DFT results

orthorhombic ordered CaZr0.5Ti0.5O3 (Pmm2, No. 25) | MACE-MPA-0 (machine-learned potential) | lowest optical phonon at the zone centre (negative if imaginary) 73.62 cm⁻¹
orthorhombic Sn2Ag3Pd3 (Pmm2, No. 25) | SevenNet-l3i5 (machine-learned potential) | lowest optical phonon at the zone centre (negative if imaginary) 47.38 cm⁻¹
HgZnPt2F12 (P-1) | PBEsol | lowest optical phonon at the zone centre (negative if imaginary) 59.86 cm⁻¹
hcp magnesium metal, +0.75% strain applied along the [11-20] axis | EAM (force field) | lowest optical phonon at the zone centre (negative if imaginary) 130.3 cm⁻¹
2H beta-gallium(II) selenide, +1.6% (0001) biaxial strain | vdW-DF-cx | lowest optical phonon at the zone centre (negative if imaginary) 13.98 cm⁻¹
TiNb2N3 (C2/m) | PBE | lowest optical phonon at the zone centre (negative if imaginary) -103.3 cm⁻¹
L12 NbRu3 (Pm-3m), at 10 GPa | optB88-vdW | lowest optical phonon at the zone centre (negative if imaginary) 144.6 cm⁻¹
orthorhombic LiSe2O2Cl (Imm2, No. 44) | PBE+D3(BJ) | lowest optical phonon at the zone centre (negative if imaginary) -58.86 cm⁻¹
hexagonal NbAl2 (P6/mmm, No. 191), cell parameters taken from Al2Mo | RPBE | lowest optical phonon at the zone centre (negative if imaginary) 119.3 cm⁻¹
tetragonal ScBN2 (P4/mmm, No. 123) | PET-MAD-S 1.6 (machine-learned potential) | lowest optical phonon at the zone centre (negative if imaginary) -723.5 cm⁻¹
inverse Heusler Mn2CoAl (F-43m), +0.8% biaxial strain in the (001) plane | PBEsol (remark: doubtful) | lowest optical phonon at the zone centre (negative if imaginary) 251.9 cm⁻¹
monoclinic GeSn2N4 (Pm, No. 6) | PET-OMat-S (machine-learned potential) | lowest optical phonon at the zone centre (negative if imaginary) -138.4 cm⁻¹
coesite (SiO2) (C2/c), -3% biaxial strain in the (001) plane | PBEsol | lowest optical phonon at the zone centre (negative if imaginary) 83.00 cm⁻¹
rhombohedral ordered Hg0.5Zn0.5Se0.5Te0.5 (R3m, No. 160), -1% strain applied along the [0001] axis | MACE-MPA-0 (machine-learned potential) | lowest optical phonon at the zone centre (negative if imaginary) 27.22 cm⁻¹
WC-type vanadium mononitride (P-6m2, No. 187) | PET-OMat-S (machine-learned potential) | lowest optical phonon at the zone centre (negative if imaginary) 569.4 cm⁻¹
trigonal ordered GaSe0.75S0.25 (P3m1, No. 156) | LDA | lowest optical phonon at the zone centre (negative if imaginary) 21.45 cm⁻¹
tetragonal barium peroxide (I4/mmm, No. 139) | PBEsol | lowest optical phonon at the zone centre (negative if imaginary) 163.1 cm⁻¹
monoclinic Ga3BiN4 (Pm, No. 6) | GFN1-xTB (tight binding) | lowest optical phonon at the zone centre (negative if imaginary) 62.57 cm⁻¹
SnO2 (P3221), on the lattice of TiO2 | PBE | lowest optical phonon at the zone centre (negative if imaginary) 83.95 cm⁻¹
trigonal ordered In0.75Al0.25P0.875As0.125 (P3m1, No. 156) | PET-OMAD-S (machine-learned potential) | lowest optical phonon at the zone centre (negative if imaginary) 27.42 cm⁻¹
Hg2AsF (R3m) | PET-MAD-S 1.6 (machine-learned potential) | lowest optical phonon at the zone centre (negative if imaginary) 15.52 cm⁻¹
hexagonal AgCaAs (P6_3/mmc, No. 194) | MACE-MPA-0 (machine-learned potential) | lowest optical phonon at the zone centre (negative if imaginary) -46.10 cm⁻¹
orthorhombic AlGa2AsSb2 (Imm2, No. 44) | PBE | lowest optical phonon at the zone centre (negative if imaginary) 52.51 cm⁻¹
trigonal ordered CuIn0.5Al0.5O2 (P-3m1, No. 164) | SevenNet-l3i5+D3(BJ) (machine-learned potential) | lowest optical phonon at the zone centre (negative if imaginary) 51.52 cm⁻¹